Relaxed structures from a DFT study of C on Si's site at the C core of the basal 90° Shockley partial in SiC (P63mc)

They can include metastable forms and reference structures, such as a clean host or a free molecule. Learned potentials proposed many of the starting structures, and made any amorphous part.

The defect in the dipole's cell (C449Si447), relaxed in r2SCAN:
896
Lattice="19.5304 -20.1947 -1.4829 17.7455 20.1947 1.5496 0 0 12.3107" pbc="T T T"
C 6.812 -2.894 -0.101
C 5.353 -2.283 -0.113
C 19.104 -17.971 -0.036
Si 20.902 -17.348 -0.036
C 20.984 -15.454 -0.011
C 15.689 -15.425 -0.015
Si 17.463 -14.802 -0.009
Si 22.778 -14.835 -0.005
C 17.499 -12.909 0.013
C 22.815 -12.928 0.022
Si 15.736 -12.276 0.014
Si 21.042 -12.29 0.021
Si 26.389 -12.319 0.046
C 10.427 -10.412 0.023
C 15.735 -10.396 0.033
C 21.052 -10.394 0.04
Si 13.961 -9.778 0.033
Si 19.272 -9.761 0.041
Si 24.619 -9.751 0.05
C 8.644 -7.946 0.003
Si 10.417 -7.354 0.036
C 31.816 -5.316 0.026
Si 6.897 -4.817 -0.04
Si 28.181 -4.576 0.036
C 33.742 -2.811 -0.009
C 28.171 -2.602 0.001
Si 31.973 -2.149 -0.024
C 26.399 -10.4 0.052
C 13.939 -7.899 0.051
C 19.249 -7.864 0.061
C 24.616 -7.833 0.066
C 29.975 -7.825 0.052
Si 15.694 -7.258 0.061
Si 21.021 -7.232 0.067
Si 26.4 -7.179 0.067
C 10.406 -5.505 0.061
C 15.64 -5.374 0.086
C 20.967 -5.34 0.089
C 26.384 -5.257 0.081
Si 12.131 -4.817 0.085
Si 17.389 -4.727 0.092
Si 22.736 -4.694 0.096
C 12.068 -2.932 0.133
C 17.272 -2.835 0.116
C 22.619 -2.8 0.126
Si 15.475 -2.218 0.126
Si 20.79 -2.187 0.12
Si 26.225 -2.075 0.133
C 20.575 -0.304 0.14
Si 18.768 0.323 0.13
Si 10.302 -2.403 0.159
C 15.252 -0.333 0.153
Si 13.424 0.279 0.199
Si 24.047 0.37 0.196
C 25.842 -0.22 0.301
C 9.89 -0.571 0.457
C 8.307 -0.558 1.103
C 4.538 -2.814 1.279
C 29.623 -0.194 1.302
Si 7.838 -2.377 1.422
Si 2.76 -2.206 1.408
C 2.928 -0.318 1.409
Si 4.758 0.238 1.35
Si 31.414 0.386 1.424
C 4.944 2.147 1.417
Si 6.775 2.752 1.434
Si 18.247 -17.334 1.506
C 23.66 -15.485 1.527
C 18.329 -15.442 1.526
Si 14.833 -14.776 1.527
Si 20.111 -14.815 1.531
C 14.856 -12.893 1.549
Si 7.76 -7.337 1.53
C 7.766 -5.476 1.507
C 31.003 -2.758 1.529
Si 34.677 -2.185 1.524
Si 29.212 -2.051 1.5
C 34.884 -0.291 1.487
Si 36.687 0.333 1.499
C 31.587 2.275 1.497
Si 33.362 2.882 1.51
Si 28.167 3.021 1.525
C 6.819 4.665 1.493
C 28.179 4.87 1.54
Si 29.948 5.452 1.538
Si 10.43 10.438 1.544
C 15.804 12.312 1.529
C 21.101 12.284 1.532
Si 17.589 12.935 1.526
Si 22.871 12.881 1.533
Si 12.244 12.975 1.528
C 22.908 14.745 1.508
C 17.65 14.827 1.504
Si 14.104 15.486 1.502
Si 19.439 15.459 1.499
C 19.557 17.353 1.468
Si 17.817 17.999 1.468
C 25.489 -12.951 1.577
C 20.151 -12.915 1.555
Si 13.091 -12.27 1.551
Si 18.383 -12.284 1.556
Si 23.713 -12.3 1.567
C 13.086 -10.404 1.567
C 18.388 -10.395 1.575
C 23.725 -10.393 1.584
Si 11.311 -9.804 1.565
Si 16.612 -9.765 1.576
Si 21.942 -9.757 1.584
Si 27.291 -9.749 1.594
C 11.299 -7.942 1.575
C 16.586 -7.875 1.597
C 21.928 -7.853 1.603
C 27.297 -7.82 1.602
Si 13.051 -7.296 1.592
Si 18.35 -7.243 1.603
Si 23.707 -7.211 1.608
Si 29.081 -7.171 1.59
C 13.014 -5.422 1.619
C 18.292 -5.355 1.626
C 23.665 -5.311 1.628
C 29.095 -5.236 1.577
Si 9.53 -4.913 1.596
Si 14.747 -4.751 1.629
Si 20.051 -4.714 1.632
Si 30.928 -4.659 1.563
Si 25.446 -4.646 1.631
C 10.509 2.084 1.649
C 21.249 2.23 1.647
C 26.431 2.39 1.639
Si 12.303 2.769 1.648
Si 17.7 2.838 1.641
Si 22.987 2.877 1.646
C 12.236 4.672 1.605
C 17.615 4.727 1.612
C 22.921 4.762 1.611
Si 8.625 5.28 1.561
Si 14.02 5.332 1.604
Si 19.379 5.366 1.608
Si 24.663 5.433 1.596
C 8.636 7.215 1.555
C 13.992 7.24 1.579
C 19.34 7.26 1.583
C 24.643 7.303 1.577
C 29.953 7.322 1.558
Si 12.204 7.863 1.57
Si 17.559 7.882 1.578
Si 22.869 7.897 1.579
Si 28.179 7.924 1.562
C 12.207 9.778 1.55
C 17.553 9.774 1.557
C 22.856 9.769 1.562
Si 15.778 10.409 1.55
Si 21.088 10.398 1.555
Si 26.395 10.385 1.565
C 9.517 -3.084 1.651
C 14.643 -2.859 1.661
C 19.931 -2.821 1.656
C 25.351 -2.746 1.669
Si 12.858 -2.259 1.68
Si 18.121 -2.201 1.657
Si 23.485 -2.157 1.67
C 17.918 -0.316 1.671
C 23.218 -0.279 1.721
Si 16.104 0.309 1.683
Si 21.417 0.338 1.683
C 15.937 2.202 1.651
C 12.574 -0.376 1.764
Si 10.703 0.187 1.894
Si 26.624 0.545 1.883
Si 7.492 0.208 2.746
Si 28.834 0.548 2.806
Si 5.349 -2.244 2.925
C 5.625 -0.36 2.875
C 19.107 -17.972 3.041
Si 20.905 -17.349 3.041
Si 6.933 -4.843 3.041
C 7.013 -2.975 2.994
C 32.241 -0.262 2.976
Si 2.076 0.317 2.956
Si 34.04 0.349 3.021
C 7.686 2.103 2.966
C 2.243 2.208 2.979
C 34.207 2.239 3.047
C 29.009 2.395 3.042
Si 4.061 2.807 2.969
Si 30.768 2.944 3.044
Si 5.931 5.325 3.032
C 14.981 14.842 3.044
C 20.305 14.822 3.037
Si 16.785 15.467 3.039
Si 22.091 15.453 3.007
C 16.904 17.364 3.012
C 20.986 -15.455 3.066
C 15.69 -15.425 3.062
Si 17.464 -14.802 3.069
Si 22.779 -14.836 3.072
C 17.499 -12.909 3.091
C 22.816 -12.928 3.099
Si 15.736 -12.276 3.092
Si 21.043 -12.29 3.098
Si 26.389 -12.318 3.123
C 10.426 -10.412 3.1
C 15.735 -10.396 3.111
C 21.052 -10.394 3.118
C 26.399 -10.399 3.13
Si 13.961 -9.777 3.11
Si 19.272 -9.762 3.119
Si 24.619 -9.751 3.128
C 8.643 -7.942 3.077
C 13.938 -7.899 3.129
C 19.249 -7.864 3.139
C 24.616 -7.833 3.143
C 29.975 -7.825 3.129
Si 10.415 -7.352 3.112
Si 15.694 -7.258 3.138
Si 21.021 -7.232 3.145
Si 26.4 -7.179 3.144
C 10.404 -5.502 3.135
C 31.817 -5.316 3.104
Si 28.181 -4.576 3.114
C 33.743 -2.811 3.069
C 28.172 -2.601 3.079
Si 31.973 -2.15 3.054
Si 9.544 2.692 3.139
C 9.528 4.625 3.119
C 14.935 4.711 3.149
C 25.545 4.833 3.136
C 30.812 4.817 3.072
Si 11.32 5.296 3.134
Si 16.709 5.354 3.145
Si 22.03 5.383 3.145
Si 27.3 5.468 3.09
C 11.311 7.22 3.111
C 16.672 7.253 3.12
C 21.996 7.269 3.122
C 27.294 7.329 3.099
Si 9.53 7.863 3.095
Si 14.885 7.874 3.115
Si 20.22 7.885 3.119
Si 25.519 7.915 3.112
C 9.537 9.787 3.083
C 14.884 9.774 3.093
C 20.208 9.769 3.098
C 25.51 9.776 3.104
Si 13.106 10.417 3.086
Si 18.441 10.408 3.091
Si 23.738 10.389 3.098
C 13.129 12.329 3.069
C 18.464 12.306 3.068
C 23.738 12.261 3.078
Si 14.923 12.946 3.064
Si 20.241 12.928 3.065
C 15.64 -5.374 3.163
C 20.966 -5.34 3.167
C 26.384 -5.257 3.159
Si 12.131 -4.816 3.16
Si 17.388 -4.727 3.169
Si 22.736 -4.694 3.174
C 12.066 -2.932 3.204
C 17.272 -2.835 3.194
C 22.619 -2.8 3.204
Si 10.299 -2.406 3.225
Si 15.475 -2.218 3.203
Si 20.79 -2.187 3.198
Si 26.225 -2.075 3.211
C 15.252 -0.333 3.231
C 20.574 -0.304 3.218
Si 18.768 0.323 3.208
C 13.244 2.171 3.2
C 18.604 2.215 3.184
C 23.867 2.261 3.191
Si 15.018 2.818 3.185
Si 20.356 2.852 3.181
Si 25.57 2.971 3.175
C 20.275 4.738 3.151
Si 13.425 0.279 3.277
Si 24.047 0.37 3.274
C 25.842 -0.22 3.379
C 9.891 -0.571 3.529
C 8.306 -0.554 4.179
C 29.624 -0.194 4.38
Si 4.763 0.288 4.44
C 4.444 -2.871 4.497
Si 7.886 -2.386 4.518
Si 2.724 -2.211 4.519
C 2.935 -0.318 4.487
Si 31.414 0.386 4.501
C 4.941 2.178 4.506
Si 6.779 2.765 4.514
C 19.596 17.351 4.523
Si 17.836 17.995 4.535
C 18.013 19.89 4.518
Si 18.248 -17.335 4.583
C 23.66 -15.477 4.609
C 18.33 -15.443 4.604
Si 14.833 -14.776 4.605
Si 20.113 -14.816 4.609
C 14.856 -12.893 4.627
C 20.152 -12.916 4.633
Si 13.091 -12.27 4.628
Si 18.384 -12.284 4.633
Si 23.713 -12.301 4.646
C 13.086 -10.403 4.645
Si 11.311 -9.803 4.642
Si 7.763 -7.345 4.612
C 7.776 -5.49 4.595
Si 30.929 -4.659 4.64
C 31.005 -2.758 4.607
Si 34.683 -2.186 4.598
Si 29.212 -2.051 4.578
C 34.886 -0.292 4.564
Si 36.689 0.331 4.576
C 31.588 2.275 4.575
Si 33.362 2.881 4.588
Si 28.166 3.022 4.603
C 6.821 4.674 4.571
C 28.178 4.87 4.618
Si 8.627 5.286 4.639
Si 29.948 5.452 4.616
C 8.637 7.218 4.633
C 29.953 7.322 4.636
Si 12.204 7.865 4.647
Si 28.179 7.925 4.639
C 12.208 9.779 4.628
C 17.552 9.773 4.634
C 22.856 9.77 4.639
Si 10.43 10.438 4.621
Si 15.778 10.409 4.628
Si 21.09 10.401 4.632
Si 26.395 10.387 4.64
C 15.804 12.312 4.606
C 21.101 12.289 4.609
Si 17.589 12.935 4.603
Si 22.869 12.899 4.605
Si 12.245 12.975 4.605
C 17.655 14.828 4.579
C 22.906 14.783 4.574
Si 14.105 15.486 4.579
Si 19.449 15.456 4.571
C 25.489 -12.949 4.655
C 18.388 -10.395 4.653
C 23.725 -10.394 4.662
Si 16.612 -9.765 4.654
Si 21.942 -9.757 4.662
Si 27.292 -9.749 4.672
C 11.297 -7.941 4.653
C 16.586 -7.875 4.674
C 21.928 -7.853 4.68
C 27.297 -7.82 4.68
Si 13.049 -7.295 4.669
Si 18.35 -7.243 4.681
Si 23.707 -7.211 4.686
Si 29.081 -7.171 4.667
C 13.012 -5.422 4.696
C 18.291 -5.355 4.704
C 23.665 -5.311 4.706
C 29.095 -5.236 4.654
Si 9.537 -4.913 4.678
Si 14.746 -4.751 4.706
Si 20.051 -4.714 4.71
Si 25.446 -4.646 4.709
C 9.552 -3.084 4.744
C 14.642 -2.859 4.738
C 19.93 -2.821 4.734
C 25.351 -2.746 4.747
Si 18.12 -2.201 4.735
Si 23.485 -2.157 4.747
C 17.917 -0.316 4.749
C 10.509 2.084 4.726
C 15.937 2.202 4.729
C 21.249 2.23 4.725
C 26.431 2.39 4.716
Si 12.303 2.769 4.726
Si 17.7 2.838 4.719
Si 22.987 2.878 4.724
C 12.237 4.672 4.682
C 17.614 4.727 4.689
C 22.921 4.762 4.688
Si 14.02 5.332 4.682
Si 19.379 5.366 4.685
Si 24.663 5.433 4.674
C 13.992 7.24 4.657
C 19.34 7.259 4.661
C 24.643 7.304 4.655
Si 17.559 7.882 4.656
Si 22.869 7.897 4.657
Si 12.856 -2.26 4.757
C 12.573 -0.377 4.842
C 23.218 -0.279 4.799
Si 16.103 0.309 4.761
Si 21.417 0.339 4.761
Si 10.702 0.185 4.969
Si 26.624 0.545 4.961
Si 7.492 0.208 5.824
Si 28.834 0.549 5.883
Si 5.336 -2.251 6.049
C 5.621 -0.361 5.952
Si 2.078 0.319 6.035
C 7.686 2.105 6.045
C 19.107 -17.972 6.12
Si 20.906 -17.349 6.121
C 20.986 -15.456 6.145
C 15.69 -15.425 6.14
Si 17.464 -14.802 6.146
Si 6.932 -4.848 6.12
C 7.01 -2.977 6.068
C 33.75 -2.811 6.146
Si 31.977 -2.15 6.131
C 32.242 -0.263 6.054
Si 34.041 0.348 6.098
C 2.244 2.21 6.059
C 34.208 2.238 6.124
C 29.009 2.395 6.119
Si 4.059 2.821 6.054
Si 30.768 2.944 6.121
C 30.812 4.817 6.149
Si 5.932 5.329 6.112
C 13.13 12.33 6.147
C 18.46 12.302 6.146
Si 14.924 12.946 6.142
Si 20.236 12.922 6.144
C 14.983 14.842 6.121
C 20.293 14.81 6.119
Si 22.071 15.428 6.109
Si 16.788 15.466 6.115
C 16.915 17.364 6.085
Si 22.78 -14.838 6.155
C 17.499 -12.909 6.168
C 22.817 -12.93 6.18
Si 15.736 -12.276 6.169
Si 21.043 -12.291 6.177
Si 26.389 -12.318 6.202
C 10.427 -10.412 6.178
C 15.734 -10.396 6.188
C 21.052 -10.394 6.196
C 26.399 -10.399 6.208
Si 13.961 -9.777 6.188
Si 19.272 -9.762 6.196
Si 24.619 -9.751 6.205
C 8.644 -7.947 6.159
C 13.937 -7.898 6.207
C 19.249 -7.865 6.216
C 24.616 -7.833 6.221
C 29.975 -7.825 6.207
Si 10.416 -7.353 6.192
Si 15.693 -7.258 6.216
Si 21.021 -7.232 6.222
Si 26.4 -7.179 6.222
C 10.406 -5.504 6.216
C 15.639 -5.374 6.242
C 20.966 -5.34 6.244
C 26.384 -5.257 6.236
C 31.818 -5.316 6.182
Si 12.133 -4.817 6.24
Si 17.387 -4.727 6.247
Si 28.181 -4.576 6.192
C 28.172 -2.602 6.156
Si 9.544 2.691 6.217
C 9.528 4.626 6.196
C 14.935 4.71 6.227
C 20.276 4.739 6.229
C 25.545 4.834 6.214
Si 11.32 5.296 6.211
Si 16.709 5.354 6.223
Si 22.03 5.384 6.223
Si 27.3 5.469 6.168
C 11.311 7.22 6.189
C 16.672 7.253 6.198
C 21.996 7.27 6.199
C 27.294 7.33 6.177
Si 9.531 7.865 6.173
Si 14.885 7.874 6.192
Si 20.22 7.886 6.196
Si 25.519 7.917 6.189
C 9.538 9.788 6.161
C 14.884 9.774 6.17
C 20.208 9.77 6.175
C 25.509 9.779 6.181
Si 13.106 10.417 6.164
Si 18.439 10.406 6.169
Si 23.736 10.393 6.174
C 23.735 12.269 6.153
Si 22.736 -4.694 6.251
C 12.077 -2.933 6.289
C 17.269 -2.835 6.272
C 22.619 -2.8 6.282
Si 10.315 -2.406 6.313
Si 15.471 -2.219 6.282
Si 20.79 -2.187 6.276
Si 26.225 -2.075 6.288
C 15.251 -0.334 6.309
C 20.574 -0.303 6.295
Si 18.768 0.323 6.286
C 13.244 2.17 6.278
C 18.604 2.216 6.262
C 23.867 2.261 6.269
Si 15.018 2.818 6.262
Si 20.356 2.852 6.258
Si 25.57 2.972 6.253
Si 13.423 0.277 6.355
Si 24.047 0.37 6.352
C 25.842 -0.219 6.457
C 9.894 -0.573 6.608
C 8.307 -0.556 7.255
C 29.624 -0.194 7.457
Si 4.762 0.288 7.521
C 4.443 -2.872 7.627
Si 7.886 -2.387 7.593
Si 2.724 -2.212 7.611
C 2.935 -0.318 7.566
C 34.886 -0.292 7.643
Si 31.415 0.386 7.579
C 4.942 2.177 7.586
Si 6.779 2.766 7.593
C 6.821 4.674 7.649
C 19.568 17.351 7.623
Si 17.824 17.996 7.624
C 18.013 19.891 7.597
Si 18.247 -17.334 7.66
C 18.329 -15.442 7.681
Si 14.833 -14.776 7.682
Si 20.112 -14.815 7.687
C 25.489 -12.952 7.733
C 14.856 -12.893 7.704
C 20.151 -12.916 7.71
Si 13.091 -12.27 7.706
Si 18.383 -12.284 7.711
Si 23.713 -12.3 7.724
C 13.086 -10.403 7.723
C 18.388 -10.395 7.731
C 23.725 -10.393 7.74
Si 11.311 -9.803 7.721
Si 16.612 -9.765 7.731
Si 21.942 -9.757 7.739
C 11.297 -7.941 7.733
Si 7.763 -7.345 7.692
Si 13.049 -7.295 7.749
Si 29.081 -7.171 7.745
C 7.775 -5.491 7.674
C 29.095 -5.236 7.732
Si 30.929 -4.659 7.718
C 31.005 -2.759 7.683
Si 34.684 -2.186 7.682
Si 29.213 -2.051 7.654
Si 36.689 0.331 7.654
C 31.588 2.275 7.652
Si 33.362 2.882 7.665
Si 28.166 3.022 7.68
C 28.178 4.87 7.696
Si 8.627 5.286 7.717
Si 29.948 5.452 7.693
C 8.637 7.218 7.711
C 13.992 7.24 7.734
C 19.34 7.26 7.738
C 24.643 7.305 7.732
C 29.953 7.322 7.714
Si 12.205 7.865 7.725
Si 17.559 7.881 7.734
Si 22.869 7.899 7.734
Si 28.179 7.924 7.717
C 12.208 9.779 7.706
C 17.552 9.773 7.712
C 22.857 9.772 7.717
Si 10.431 10.438 7.699
Si 15.778 10.409 7.706
Si 21.089 10.401 7.71
Si 26.395 10.385 7.72
C 15.803 12.311 7.685
C 21.099 12.287 7.688
Si 17.587 12.933 7.681
Si 22.869 12.895 7.688
Si 12.245 12.975 7.683
C 17.651 14.826 7.659
C 22.906 14.773 7.664
Si 14.107 15.486 7.657
Si 19.442 15.454 7.654
Si 27.292 -9.749 7.75
C 16.586 -7.875 7.752
C 21.928 -7.853 7.758
C 27.297 -7.82 7.757
Si 18.35 -7.243 7.758
Si 23.707 -7.211 7.763
C 13.011 -5.422 7.777
C 18.292 -5.355 7.781
C 23.665 -5.311 7.784
Si 9.537 -4.914 7.757
Si 14.746 -4.751 7.786
Si 20.051 -4.714 7.788
Si 25.446 -4.646 7.787
C 9.551 -3.085 7.823
C 14.64 -2.859 7.821
C 19.93 -2.821 7.812
C 25.351 -2.746 7.824
Si 12.853 -2.261 7.843
Si 18.12 -2.201 7.812
Si 23.485 -2.157 7.825
C 17.917 -0.316 7.826
Si 16.103 0.309 7.839
Si 21.417 0.339 7.838
C 10.509 2.083 7.805
C 15.937 2.202 7.806
C 21.249 2.23 7.802
C 26.431 2.391 7.794
Si 12.303 2.768 7.804
Si 17.7 2.838 7.796
Si 22.987 2.878 7.801
C 12.237 4.672 7.76
C 17.614 4.727 7.767
C 22.921 4.763 7.766
Si 14.02 5.332 7.759
Si 19.379 5.367 7.763
Si 24.663 5.434 7.751
C 12.572 -0.378 7.922
C 23.218 -0.279 7.877
Si 10.7 0.183 8.05
Si 26.624 0.545 8.038
Si 7.49 0.21 8.901
C 5.624 -0.362 9.03
Si 28.834 0.549 8.96
C 7.013 -2.979 9.138
C 32.241 -0.262 9.131
Si 2.076 0.317 9.115
C 7.686 2.104 9.122
C 2.244 2.207 9.139
Si 4.063 2.802 9.141
C 19.105 -17.971 9.196
Si 20.903 -17.348 9.197
C 20.984 -15.455 9.222
C 15.689 -15.425 9.217
Si 17.463 -14.802 9.223
Si 22.778 -14.836 9.231
C 17.499 -12.909 9.246
Si 15.736 -12.276 9.247
C 8.642 -7.944 9.24
Si 6.932 -4.845 9.197
C 33.743 -2.811 9.224
C 28.172 -2.601 9.234
Si 5.348 -2.246 9.171
Si 31.973 -2.15 9.208
Si 34.04 0.349 9.176
C 34.207 2.239 9.202
C 29.009 2.395 9.197
Si 30.768 2.944 9.199
C 4.132 4.706 9.176
C 30.812 4.818 9.227
Si 5.932 5.324 9.192
Si 27.3 5.469 9.246
C 9.537 9.787 9.239
C 14.884 9.773 9.249
Si 13.106 10.417 9.242
Si 18.439 10.406 9.247
C 13.13 12.33 9.225
C 18.459 12.301 9.224
C 23.735 12.269 9.235
Si 14.924 12.946 9.22
Si 20.235 12.922 9.222
C 14.983 14.842 9.2
C 20.293 14.809 9.199
Si 22.071 15.428 9.2
Si 16.789 15.466 9.196
C 16.916 17.364 9.174
C 22.816 -12.929 9.256
Si 21.043 -12.29 9.254
Si 26.389 -12.319 9.28
C 10.426 -10.412 9.256
C 15.735 -10.396 9.266
C 21.052 -10.394 9.273
C 26.399 -10.4 9.285
Si 13.961 -9.777 9.266
Si 19.272 -9.762 9.274
Si 24.619 -9.751 9.283
C 13.938 -7.899 9.285
C 19.249 -7.864 9.294
C 24.616 -7.833 9.299
C 29.975 -7.825 9.285
Si 10.415 -7.351 9.272
Si 15.694 -7.258 9.294
Si 21.021 -7.232 9.3
Si 26.4 -7.179 9.3
C 10.402 -5.501 9.3
C 15.64 -5.374 9.319
C 20.966 -5.34 9.322
C 26.384 -5.257 9.314
C 31.817 -5.316 9.259
Si 12.129 -4.817 9.321
Si 17.388 -4.727 9.325
Si 22.736 -4.694 9.329
Si 28.181 -4.575 9.269
C 17.272 -2.835 9.35
C 18.605 2.216 9.339
C 23.867 2.261 9.346
Si 9.544 2.691 9.294
Si 15.018 2.818 9.34
Si 20.356 2.852 9.336
Si 25.57 2.972 9.331
C 9.528 4.625 9.274
C 14.935 4.71 9.305
C 20.276 4.739 9.307
C 25.545 4.834 9.291
Si 11.32 5.296 9.289
Si 16.709 5.354 9.301
Si 22.03 5.384 9.3
C 11.311 7.22 9.266
C 16.672 7.253 9.276
C 21.996 7.27 9.276
C 27.294 7.33 9.255
Si 9.53 7.863 9.251
Si 14.885 7.874 9.27
Si 20.22 7.886 9.274
Si 25.519 7.917 9.267
C 20.208 9.77 9.253
C 25.509 9.779 9.261
Si 23.736 10.393 9.254
C 12.06 -2.933 9.375
C 22.619 -2.8 9.359
Si 10.29 -2.41 9.404
Si 15.475 -2.218 9.36
Si 20.79 -2.187 9.353
Si 26.226 -2.075 9.366
C 15.251 -0.333 9.387
C 20.574 -0.303 9.373
Si 13.424 0.279 9.433
Si 18.768 0.323 9.363
Si 24.047 0.37 9.429
C 13.244 2.17 9.356
C 25.842 -0.219 9.534
C 9.886 -0.577 9.692
C 8.3 -0.559 10.329
C 29.623 -0.194 10.535
C 2.927 -0.319 10.645
Si 4.759 0.232 10.615
Si 18.246 -17.334 10.738
Si 7.831 -2.377 10.68
Si 2.76 -2.207 10.724
Si 29.212 -2.051 10.732
C 34.884 -0.291 10.72
Si 36.687 0.333 10.731
Si 31.414 0.386 10.656
C 4.948 2.139 10.681
C 31.587 2.275 10.73
Si 6.777 2.75 10.674
Si 33.362 2.882 10.743
C 6.819 4.664 10.728
C 17.654 14.828 10.739
Si 14.105 15.486 10.735
Si 19.449 15.455 10.738
C 19.598 17.35 10.724
Si 17.837 17.994 10.713
C 18.013 19.889 10.676
C 23.659 -15.485 10.764
C 18.329 -15.442 10.759
Si 14.833 -14.776 10.76
Si 20.111 -14.815 10.764
C 25.488 -12.952 10.81
C 14.856 -12.893 10.782
C 20.151 -12.915 10.788
Si 13.091 -12.27 10.783
Si 18.383 -12.284 10.789
Si 23.713 -12.3 10.8
C 13.086 -10.404 10.8
C 18.388 -10.395 10.808
C 23.725 -10.393 10.817
Si 11.311 -9.804 10.798
Si 16.612 -9.765 10.809
Si 21.942 -9.757 10.817
Si 27.291 -9.749 10.828
C 11.299 -7.942 10.809
C 16.586 -7.875 10.829
C 21.928 -7.853 10.836
C 27.297 -7.82 10.835
Si 7.76 -7.339 10.773
Si 13.051 -7.296 10.826
Si 18.35 -7.243 10.836
Si 23.707 -7.211 10.841
Si 29.081 -7.171 10.823
C 7.765 -5.478 10.759
C 29.095 -5.236 10.81
Si 9.526 -4.912 10.841
Si 30.928 -4.659 10.795
C 4.54 -2.813 10.85
C 31.003 -2.758 10.761
Si 34.677 -2.185 10.756
Si 28.167 3.022 10.758
C 12.236 4.671 10.838
C 17.615 4.727 10.845
C 22.921 4.762 10.844
C 28.179 4.87 10.773
Si 8.625 5.28 10.794
Si 14.02 5.332 10.837
Si 19.379 5.366 10.84
Si 24.663 5.433 10.829
Si 29.948 5.452 10.771
C 8.636 7.215 10.789
C 13.992 7.24 10.812
C 19.34 7.259 10.816
C 24.643 7.304 10.81
C 29.953 7.322 10.791
Si 12.204 7.863 10.803
Si 17.559 7.882 10.812
Si 22.869 7.897 10.812
Si 28.179 7.924 10.795
C 12.207 9.778 10.784
C 17.552 9.773 10.79
C 22.856 9.769 10.794
Si 10.43 10.438 10.777
Si 15.778 10.409 10.784
Si 21.089 10.401 10.789
Si 26.395 10.386 10.799
C 15.804 12.312 10.763
C 21.1 12.289 10.767
Si 17.589 12.935 10.76
Si 22.868 12.899 10.772
Si 12.245 12.975 10.761
C 22.904 14.783 10.753
C 13.014 -5.423 10.853
C 18.292 -5.355 10.859
C 23.665 -5.311 10.861
Si 14.747 -4.751 10.863
Si 20.051 -4.714 10.865
Si 25.446 -4.646 10.864
C 9.502 -3.08 10.924
C 14.642 -2.858 10.896
C 19.931 -2.821 10.889
C 25.351 -2.746 10.902
Si 12.857 -2.259 10.917
Si 18.122 -2.201 10.89
Si 23.486 -2.157 10.903
C 17.918 -0.316 10.904
Si 16.104 0.309 10.916
Si 21.417 0.339 10.916
C 10.508 2.082 10.881
C 15.937 2.202 10.884
C 21.249 2.23 10.88
C 26.431 2.391 10.871
Si 12.302 2.768 10.881
Si 17.7 2.838 10.874
Si 22.987 2.878 10.879
C 12.572 -0.377 10.999
C 23.218 -0.279 10.954
Si 10.7 0.185 11.127
Si 26.624 0.545 11.116
Si 7.469 0.158 11.975
Si 28.834 0.548 12.038
C 5.574 -0.559 12.115
C 32.24 -0.263 12.209
Si 2.073 0.322 12.191
C 7.67 2.076 12.199
C 2.24 2.211 12.214
Si 4.059 2.808 12.211
C 16.904 17.364 12.247
Si 34.039 0.349 12.254
C 34.207 2.239 12.28
C 29.009 2.395 12.275
Si 30.768 2.944 12.277
C 30.812 4.817 12.304
Si 5.93 5.323 12.267
Si 27.3 5.468 12.323
C 11.309 7.217 12.344
C 27.294 7.329 12.332
Si 9.53 7.862 12.328
Si 14.885 7.874 12.348
Si 25.519 7.915 12.345
C 9.537 9.787 12.316
C 14.884 9.774 12.326
C 20.208 9.769 12.33
C 25.51 9.776 12.338
Si 13.106 10.417 12.32
Si 18.441 10.408 12.325
Si 23.737 10.388 12.33
C 13.129 12.329 12.302
C 18.463 12.305 12.302
C 23.737 12.261 12.31
Si 14.923 12.946 12.298
Si 20.241 12.928 12.302
C 14.981 14.842 12.277
C 20.304 14.822 12.281
Si 16.785 15.467 12.273
Si 22.091 15.452 12.303
C 13.244 2.171 12.433
C 18.605 2.216 12.417
C 23.867 2.261 12.424
Si 9.538 2.677 12.373
Si 15.019 2.819 12.418
Si 20.356 2.852 12.414
Si 25.57 2.971 12.408
C 9.523 4.616 12.351
C 14.935 4.711 12.382
C 20.275 4.739 12.384
C 25.545 4.833 12.369
Si 11.318 5.292 12.366
Si 16.71 5.354 12.378
Si 22.03 5.383 12.378
C 16.672 7.253 12.354
C 21.996 7.269 12.354
Si 20.22 7.885 12.351
C 18.009 19.893 13.753
